Simulation summary

We ran r2SCAN+rVV10 on a surface Ga atom (bonded to 3 N, and to C of the adsorbate; 0.1 Å above the adsorbate-free surface's top heavy atom; one of 2 alike) beside reacted AlEt3 (split into C2H5Al (on Ga and N) and 2 × C2H5 (on Ga)) on bare GaN(10-10) (coverage 1.01 per nm²) (remark: other products may be lower) and found that its minimum Ga–N bond length is 1.96 Å, its longest Ga–N bond length is 2.03 Å and its gallium–carbon bond distance to the adsorbate is 1.99 Å.
When the etch step (*N)2(*NH)SiF + HF(g) + iPrOH(g) → (*N)2SiF2···*NH2 + CH3(CH(CH3)(OH))(g) (HF adding across the Si-N back bond (to *NH), with iPrOH as the proton's relay) on β-Si<sub>3</sub>N<sub>4</sub>(0001) surface with 6.0 NH<sub>2</sub> and 6.0 NH groups per nm² (A = 1.50 nm² per surface cell) is calculated with ωB97M-V//r2SCAN+rVV10 with a CCSD(T) cluster correction (remark: not checked against measurements), the combined adsorption energy of the two reactant molecules before reaction (negative = exothermic) is -1.26 eV, the ΔE<sub>rxn</sub> (separated reactants → separated products) is 0.28 eV, the ΔE<sub>rxn</sub> (separated reactants → adsorbed products, before desorption) is -0.43 eV and the desorption energy of the product molecule is 0.71 eV.
When a substitutional Os impurity at the Al site (OsAl) in wurtzite AlN (net magnetization 3 μB (q = -2), 2 μB (q = -3)) is calculated with HISS (remark: such values missed their lab check), the emission bandwidth at 0 K for hole capture by a center of charge -3 is 0.47 eV.
When C diffusion along the Σ13 (320)[001] symmetric tilt grain boundary in fcc Cu is calculated with r²SCAN (remark: this method missed its lab check), the E<sub>a</sub> along [001], with any defect formation energy included is 0.75 eV, the E<sub>a</sub> along [2-30], with any defect formation energy included is 1.23 eV, the change in diffusion activation energy from bulk to boundary (direction of lowest activation energy) is -0.41 eV and the ΔQ + E<sub>seg</sub> for the direction of lowest activation energy, with ΔQ = Q<sub>gb</sub> − Q<sub>bulk</sub> is -1.11 eV.
We ran rev-vdW-DF2 on the band of the O-H stretch of OH bonded to Ru (one mode per cell) at the reacting site after the step O-Ru(C5H5)* + H2O → O-Ru(OH)* + CpH (earlier: RuCp2 binds at O-H and loses Cp as CpH) on alpha-cristobalite SiO<sub>2</sub> (101) surface carrying 4.9 × 10¹⁴ single silanols/cm² (A<sub>cell</sub> = 1.6 nm²) (remark: not checked against measurements; the product may have lower forms) and found that its infrared intensity per cell for polarization perpendicular to the surface is 21 km/mol.
We ran r2SCAN+rVV10 on the reaction La-O + HF → La-F + H-O of one molecule with one La-O bond in La<sub>2</sub>Hf<sub>2</sub>O<sub>7</sub> with an amorphous structure (at one 2.28 Å bond selected for low product energy, attacked La coordinated by 7 O, leaving O by 3 La, La–O–La angles of 91° and 147° to the breaking bond) (remark: this method missed its lab check on reaction energies; a learned potential made the glass; other bonds change too; the search is unsure in glasses with a metal; the molecule falls apart with no barrier) and found that its Gibbs energy of reaction Δ<sub>r</sub>G (25 °C, all partial pressures 1 bar) is -1.77 eV, its Gibbs energy of reaction Δ<sub>r</sub>G (400 °C, all partial pressures 1 bar) is -1.20 eV and its Gibbs energy of reaction Δ<sub>r</sub>G (900 °C, all partial pressures 1 bar) is -0.47 eV.
When a bilayer of HfSSe (S-Hf-Se from the bottom) on HfSSe (Se-Hf-S from the bottom) sliding from AcB CaB to AcB AbC stacking (stacking sequence read from the bottom up, capital letters denote anions) is calculated with optB86b-vdW (remark: the same calculation in r2SCAN+rVV10 missed its lab check; sensitive to the choice of valence shells), the width of a shear domain wall in the Frenkel–Kontorova model is 4.64 nm.
We ran r²SCAN on an In atom (neighbours O at 2.08, 2.11, 2.11, 2.16, 2.23 and 2.35 Å; nearest metal In at 3.20 Å; 3.78 Å from the defect) at an O vacancy holding one H (charge 0; as H on metal; the missing O was bonded to 1 In and 2 Ga; nearest metals Ga at 1.8 Å, Ga at 2.2 Å, In at 2.4 Å, In at 3.2 Å and In at 3.7 Å) in InGaZnO<sub>4</sub> quenched into the amorphous state at 3 K ps⁻¹ (remark: a learned potential made the glass; it may ionize in a larger cell; this form is never the stable one in HSE06) and found that its s-orbital spin population in the atom's PAW sphere is 0.003 electrons, its p component of the local spin magnetization in the PAW sphere is 0.001 electrons and its d-projected spin population within the atomic PAW sphere is 0.000 electrons.
When the gas-phase ligand exchange TaH3I2 + BH3 → TaH4I + BH2I is calculated with collision-limit rate theory on CCSD(T)//ωB97X-D3(BJ) (remark: not checked against measurements; no saddle was found, and the real rate may be far lower; the pair may be trapped as a complex), the log10 of an upper bound on the high-pressure-limit rate coefficient in cm³ molecule⁻¹ s⁻¹ at 100 °C is -27.2, the log10 of an upper bound on the high-pressure-limit rate coefficient in cm³ molecule⁻¹ s⁻¹ at 200 °C is -23.2, the log10 of an upper bound on the high-pressure-limit rate coefficient in cm³ molecule⁻¹ s⁻¹ at 300 °C is -20.6 and the log10 of an upper bound on the high-pressure-limit rate coefficient in cm³ molecule⁻¹ s⁻¹ at 400 °C is -18.7.
We ran PBEsol on hafnium-doped wurtzite AlN (6.25% of the cation sites) with 2.08% compensating cation vacancies ((0001) film with ε<sub>xx</sub> = ε<sub>yy</sub> = -2% in the film plane, one Al<sub>44</sub>Hf<sub>3</sub>N<sub>48</sub> SQS supercell, all dipoles reversed together via the layered hexagonal structure) (remark: the same calculation in r2SCAN+rVV10 missed its lab check; real films switch at far lower fields) and found that its forward intrinsic coercive field (maximum-slope estimate from the switching path) is 36.3 MV/cm and its E<sub>c</sub> (intrinsic, max. path slope, backward) is 36.2 MV/cm.
We ran HSE06 ΔSCF on r2SCAN geometries on an O atom (neighbours Ga at 1.80 Å (which has 4 O), In at 2.08 Å (5 O), In at 2.12 Å (6 O); 4.0 Å from the defect) at an O vacancy holding two H (charge 0; as two H on metals; the missing O was bonded to 1 In and 2 Ga; nearest metals In at 1.9 Å, Ga at 2.0 Å, Ga at 2.5 Å, Ga at 3.2 Å and Ga at 3.6 Å) in amorphous 2:3:1 indium-gallium-zinc oxide (remark: not checked against measurements; a learned potential made the glass; includes a lasting rearrangement of the glass) and found that its ΔE<sub>B</sub>(O 1s) with respect to the pristine-film O average is -0.02 eV.
When interstitial H in amorphous Ga-Zn oxide (Ga:Zn = 1:1) (162-atom sample no. 4) is calculated with DD-PBE0 + transition-state theory with r2SCAN prefactors (remark: a learned potential made the glass; the activation energy is too high, to judge by measurements), the log10 D (cm²/s) at 100 °C, q = +1 is -16.9, the log10 D (cm²/s) at 200 °C, q = +1 is -13.5, the log10 D (cm²/s) at 300 °C, q = +1 is -11.4 and the log10 D (cm²/s) at 400 °C, q = +1 is -10.0.